Compound, Symmetry, Case, Theory, D(E) averaged from about 0.4 eV below to about 0.4 eV above E_F [states/eV per atom]
PtAu8Ag6, R-3, "neutral Au vacancy (next to 6 Ag and 7 Au), 30-atom cell", PBEsol, 0.287